Relaxed structures from a DFT study of 4H-SiC (P63mc) with Se on 2.78% of the C sites (1.3×10²¹ cm⁻³); periodic array of neutral dopants, site beside 4 Si (hexagonal), at the undoped r2SCAN lattice

They can include metastable forms, forms that only their symmetry keeps from distorting, and reference structures, such as a clean host or a free molecule. Many lattices were held, and may come from another functional.

A doped cell (35 C, 1 Se and 36 Si atoms, net moment 0.7 μB), relaxed in r2SCAN on the undoped crystal's lattice:
72
Lattice="9.2335 0 0 -4.6167 7.9964 0 0 0 10.0772" pbc="T T T"
Si 3.078 -0.001 0.003
Si 1.538 2.666 0.003
Si 4.617 2.666 0.003
C 0.024 0.014 1.845
C 6.132 0.014 1.845
C 3.078 5.303 1.845
C 3.078 0 1.887
C -1.539 2.667 1.889
C 1.539 2.665 1.887
C 4.616 2.665 1.887
C -3.077 5.33 1.889
C -0.001 5.33 1.889
Si 3.078 7.108 2.207
Si 0.001 1.785 2.512
Si 3.078 1.777 2.517
Si 6.154 1.785 2.512
Si -1.539 4.442 2.525
Si 1.532 4.437 2.512
Si 4.623 4.437 2.512
Si -3.07 7.105 2.512
Si -0.008 7.105 2.512
C 0.006 1.815 4.406
C 3.078 1.777 4.403
C 6.15 1.815 4.406
C -1.539 4.442 4.417
C 1.509 4.418 4.406
C 4.647 4.418 4.406
C -3.042 7.094 4.406
C -0.036 7.094 4.406
Se 3.078 7.108 4.454
Si -1.539 2.675 5.049
Si -3.07 5.326 5.049
Si -0.008 5.326 5.049
Si 3.078 0.018 5.059
Si 1.554 2.656 5.059
Si 4.601 2.656 5.059
Si 0.323 0.187 5.182
Si 5.833 0.187 5.182
Si 3.078 4.958 5.182
C -1.539 2.667 6.928
C 1.534 2.668 6.944
C 4.622 2.668 6.944
C -3.076 5.33 6.928
C -0.001 5.33 6.928
C -1.539 7.991 6.944
C 0.015 0.009 6.982
C 6.14 0.009 6.982
C 3.078 5.313 6.982
Si 1.561 0.901 7.574
Si 4.595 0.901 7.574
Si 7.695 0.897 7.563
Si 3.078 3.529 7.574
Si 0.001 3.553 7.563
Si 6.154 3.553 7.563
Si -1.539 6.221 7.563
Si 1.531 6.215 7.563
Si 4.624 6.215 7.563
C 7.695 0.894 9.449
C 1.534 6.217 9.449
C 4.622 6.217 9.449
C 1.555 0.898 9.456
C 4.601 0.898 9.456
C 3.078 3.535 9.456
C 0 3.554 9.456
C 6.156 3.554 9.456
C -1.539 6.219 9.456
Si 0.019 0.011 10.034
Si 6.136 0.011 10.034
Si 3.078 5.309 10.034
Si -1.539 2.67 10.076
Si -3.074 5.329 10.076
Si -0.004 5.329 10.076

A doped cell (35 C, 1 Se and 36 Si atoms), relaxed in r2SCAN on the undoped crystal's lattice:
72
Lattice="9.2335 0 0 -4.6167 7.9964 0 0 0 10.0772" pbc="T T T"
Si 1.542 2.68 0.011
Si 4.616 2.665 0.019
Si -1.525 7.992 0.011
C 6.121 0.063 1.835
C -0.055 5.299 1.847
C 3.115 5.27 1.835
C 1.565 2.713 1.898
C 4.62 2.668 1.903
C 7.679 2.682 1.888
C 6.162 5.309 1.888
Se 4.517 7.939 1.91
C -1.484 7.996 1.898
Si 3.084 1.781 2.529
Si 6.149 1.776 2.518
Si -1.549 4.437 2.5
Si 4.613 4.438 2.518
Si 1.529 4.553 2.542
Si 0.091 7.044 2.542
Si 0.018 2.059 2.61
Si -2.824 6.983 2.61
Si 2.522 6.787 2.717
C -0.002 1.803 4.447
C 3.074 1.775 4.425
C 6.154 1.771 4.418
C -1.543 4.44 4.402
C 1.532 4.428 4.434
C 4.611 4.444 4.418
C -3.056 7.093 4.447
C -0.016 7.109 4.434
C 3.049 7.091 4.476
Si 4.616 2.665 5.038
Si 7.676 2.677 5.048
Si -0.001 5.33 5.042
Si 6.157 5.309 5.048
Si 4.61 7.993 5.02
Si 3.089 0.006 5.061
Si 1.55 2.672 5.061
Si 3.063 5.311 5.068
Si 1.514 7.994 5.068
C 0.004 0.002 6.916
C 3.083 0.001 6.933
C 6.14 0.002 6.939
C -1.544 2.676 6.923
C 1.543 2.669 6.933
C 4.617 2.666 6.929
C -3.071 5.321 6.923
C -0.004 5.329 6.932
C 3.071 5.316 6.939
Si 1.562 0.902 7.532
Si 7.674 0.902 7.516
Si 4.618 6.195 7.516
Si 4.61 0.895 7.571
Si 3.08 3.545 7.571
Si 0.002 3.553 7.559
Si 6.151 3.551 7.567
Si -1.539 6.221 7.559
Si 1.534 6.217 7.566
C 1.57 0.906 9.421
C 7.679 0.906 9.397
C 0.004 3.549 9.446
C -1.541 6.225 9.446
C 4.624 6.197 9.397
C 4.612 0.895 9.452
C 3.081 3.547 9.452
C 6.156 3.554 9.46
C 1.539 6.219 9.456
Si 0.008 0.005 9.749
Si 6.15 0.009 10.065
Si -1.533 2.673 10.073
Si -3.069 5.332 10.073
Si -0.012 5.324 10.073
Si 3.083 5.321 10.065

A doped cell (35 C, 1 Se and 36 Si atoms), relaxed in r2SCAN on the undoped crystal's lattice:
72
Lattice="9.2335 0 0 -4.6167 7.9964 0 0 0 10.0772" pbc="T T T"
Si 1.538 2.666 0.002
Si 4.618 2.666 0.002
Si -1.539 7.995 0.002
C 0.025 0.015 1.841
C 6.13 0.015 1.841
C 3.078 5.302 1.841
C 3.078 0.001 1.886
C -1.539 2.666 1.888
C 1.54 2.665 1.886
C 4.616 2.665 1.886
C -3.077 5.331 1.888
C -0.001 5.331 1.888
Si 3.078 7.108 2.191
Si 0.002 1.785 2.508
Si 3.078 1.777 2.516
Si 6.154 1.785 2.508
Si -1.539 4.442 2.523
Si 1.533 4.437 2.508
Si 4.623 4.437 2.508
Si -3.07 7.105 2.508
Si -0.008 7.105 2.508
C 0.006 1.813 4.405
C 3.078 1.777 4.404
C 6.149 1.813 4.405
C -1.539 4.442 4.414
C 1.511 4.419 4.405
C 4.645 4.419 4.405
C -3.043 7.095 4.405
C -0.035 7.095 4.405
Se 3.078 7.108 4.441
Si -1.539 2.676 5.048
Si -3.069 5.326 5.048
Si -0.009 5.326 5.048
Si 3.078 0.014 5.054
Si 1.551 2.659 5.054
Si 4.605 2.659 5.054
Si 0.313 0.181 5.176
Si 5.842 0.181 5.176
Si 3.078 4.969 5.176
C -1.539 2.667 6.926
C 1.535 2.668 6.939
C 4.621 2.668 6.939
C -3.076 5.33 6.926
C -0.002 5.33 6.926
C -1.539 7.991 6.939
C 0.016 0.01 6.977
C 6.139 0.01 6.977
C 3.078 5.312 6.977
Si 1.562 0.902 7.574
Si 4.594 0.902 7.574
Si 7.695 0.898 7.56
Si 3.078 3.528 7.574
Si 0.001 3.553 7.56
Si 6.155 3.553 7.56
Si -1.539 6.221 7.56
Si 1.531 6.215 7.56
Si 4.625 6.215 7.56
C 7.695 0.894 9.445
C 1.534 6.216 9.445
C 4.622 6.216 9.445
C 1.555 0.898 9.453
C 4.6 0.898 9.453
C 3.078 3.535 9.453
C 0 3.554 9.453
C 6.155 3.554 9.453
C -1.539 6.22 9.453
Si 0.019 0.011 10.03
Si 6.137 0.011 10.03
Si 3.078 5.309 10.03
Si -1.539 2.669 10.073
Si -3.074 5.329 10.073
Si -0.003 5.329 10.073

A doped cell (35 C, 1 Se and 36 Si atoms), relaxed in r2SCAN on the undoped crystal's lattice:
72
Lattice="9.2335 0 0 -4.6167 7.9964 0 0 0 10.0772" pbc="T T T"
Si 4.626 2.671 0.001
Si -0.002 5.33 0.004
C 0.022 0.013 1.829
C 6.132 0.012 1.847
C 3.076 5.306 1.847
C 3.078 0.004 1.881
C 1.541 2.665 1.881
C 4.622 2.669 1.878
C 7.69 2.669 1.879
C 0.002 5.333 1.898
C 6.155 5.326 1.879
Si 3.078 7.109 2.223
Si -0.003 1.786 2.504
Si 3.084 1.781 2.512
Si 6.154 1.785 2.508
Si -1.541 4.442 2.522
Si 1.533 4.431 2.526
Si 4.623 4.438 2.508
Si -3.072 7.103 2.505
Si -0.013 7.11 2.526
C -0.023 1.832 4.371
C 3.117 1.8 4.384
C 6.143 1.8 4.411
C -1.545 4.44 4.414
C 1.517 4.398 4.42
C 4.63 4.421 4.411
C -3.041 7.062 4.371
C -0.05 7.112 4.419
Se 3.175 7.165 4.458
Si -1.533 2.67 5.039
Si 4.617 2.666 5.036
Si -3.071 5.336 5.039
Si -0.008 5.327 5.043
Si 3.002 0.055 5.082
Si 5.9 0.13 5.139
Si 1.548 2.572 5.083
Si 3.061 5.045 5.139
Si 0.544 0.315 5.274
C -1.534 2.667 6.924
C 4.617 2.666 6.93
C -3.074 5.335 6.924
C -0.005 5.329 6.925
C 6.134 0.015 6.963
C 1.545 2.707 6.965
C 3.079 5.306 6.963
C -1.501 7.982 6.965
C 4.601 7.989 7.01
Si 1.566 0.905 7.499
Si 4.601 0.897 7.592
Si 7.694 0.896 7.56
Si 3.076 3.537 7.592
Si 0.007 3.561 7.565
Si 6.159 3.556 7.553
Si -1.53 6.223 7.565
Si 1.524 6.212 7.555
Si 4.622 6.217 7.559
C 1.561 0.902 9.431
C 7.691 0.896 9.447
C 6.157 3.556 9.443
C 1.538 6.219 9.445
C 4.621 6.214 9.447
C 4.609 0.903 9.462
C 3.086 3.541 9.462
C -0.001 3.556 9.46
C -1.538 6.219 9.459
Si 0.03 0.018 10.017
Si 6.141 0.013 10.037
Si 3.081 5.312 10.038
Si 3.071 0.007 10.073
Si -1.541 2.671 10.07
Si 1.541 2.658 10.073
Si -3.074 5.327 10.07
